1. Nb₂BaO₆ in #51, +1.6% biaxial strain in the (010) plane, other dimensions held: r2SCAN (remark: doubtful: the result may have an error that comes from the set-up or the analysis) electron band mass 0.65 mₑ